| Compound | Space group | System | Functional | Remark | Lattice thermal conductivity suppression (1 − κL/κL,0) at 300 K [%] | Defect contribution to the thermal resistivity at 300 K [m K/kW] |
|---|---|---|---|---|---|---|
| Si | - | interstitial Co, q = +1, S = 2/2, without phonon–carrier scattering, n_def = 1×10²⁰ cm⁻³ | HSE06 (partly with r2SCAN force constants) + T-matrix and Boltzmann transport | the same calculation in r2SCAN missed its lab check on dopants that give free carriers; leaves out scattering by the defect's spin or reorientation | 46 | 4.8 |
| corundum-type Ga2O3 | - | interstitial Mg, +2 charge state, 1 × 10²⁰ defects per cm³, excluding scattering by free carriers, isotropic average | PBEsol (partly with r2SCAN force constants) + T-matrix and Boltzmann transport | the same calculation in r2SCAN missed its lab check on dopants that give free carriers; the defect's scattering is probably a little low | 19 | 15 |
| rutile GeO2 | P42/mnm, no. 136 | interstitial B, +3 charge state, 1 × 10²⁰ defects per cm³, excluding scattering by free carriers, isotropic average | PBEsol (partly with r2SCAN force constants) + T-matrix and Boltzmann transport | the same calculation in r2SCAN missed its lab check on dopants that give free carriers; the defect's scattering is probably a little low | 28 | 8.4 |
| GaSb (gallium antimonide) | - | substitutional Sn impurity at the Sb site, net charge -1 per defect, number density 1 x 10^20/cm^3, scattering by free charge carriers excluded | PBEsol (partly with r2SCAN force constants) + T-matrix and Boltzmann transport | the same calculation in r2SCAN missed its lab check on dopants that give free carriers; the defect's scattering is probably a little low; the host's gap nearly or wholly closes in this functional | 13 | 5.1 |
| 3C-SiC | F-43m, no. 216 | substitutional Y impurity at the Si site, charge-neutral paramagnetic centers with 1 unpaired electron, N_def = 1×10^20 cm^-3 | r2SCAN + T-matrix and Boltzmann transport | this method missed its lab check; leaves out scattering by the defect's spin or reorientation; may not be converged in the phonon mesh | 63 | 3.4 |
| zinc-blende BP | F-43m, no. 216 | substitutional Na impurity at the B site, 1E20 defects/cm3, defect charge +1 e, 1 unpaired e⁻, Na relaxed away from the ideal site, free-carrier scattering not included | r2SCAN + T-matrix and Boltzmann transport | this method missed its lab check on dopants that give free carriers; leaves out scattering by the defect's spin or reorientation; rough, as its spin state depends on the k-points; rough, as an atom is too loosely held to be harmonic; its structure depends on the supercell's size | 74 | 6.1 |